Simulation summary

ωB97M-V//ωB97X-D3(BJ) gives the gas-phase dissociation PbMe4 → PbMe3 + CH3 (remark: not checked against measurements) a dissociation energy at 0 K of 2.48 eV.